Computed values

Ta3Te4S2 in C2/m by r2SCAN+rVV10 → net magnetic moment μ 0.00 μ_B/atom
chalcopyrite AgInSe2 in I-42d, No. 122 by an optimally tuned hybrid (PBE-based, with a spin-orbit correction) → calculated direct–fundamental bandgap difference (optimally tuned hybrid functional) 0.00 eV